Calculated properties

[evGW0@r2SCAN] Pb₅S₂Se₃ in I4/mmm, tetragonal, -1.5% biaxial strain parallel to (001): computed smallest direct gap = 0.621 eV
[HSE] ellisite (Tl₃AsS₃): computed smallest direct gap = 1.764 eV
[rSCAN] SrCuInS₃ in Cmcm, orthorhombic: computed smallest direct gap = 0.865 eV
[DD-r2SCANH+SOC] InAlO₃ in Cmc2₁, orthorhombic: computed smallest direct gap = 5.690 eV
[HISS] Zn3TeS2 in I212121, +1% biaxial strain in the (001) plane: computed smallest direct gap = 2.436 eV
[DFT-LDA] YSF in Pnma, -2% biaxial strain in the (001) plane: computed smallest direct gap = 3.250 eV
[r2SCAN0] Mg₂MoO₅ in Cmcm, orthorhombic: computed smallest direct gap = 4.466 eV
[GGA-PBEsol] MgCd₂Hg₂Se₅ in Imm2, orthorhombic (remark: doubtful: the gap is so narrow that the bands may be crossed or inverted): computed smallest direct gap = 0.113 eV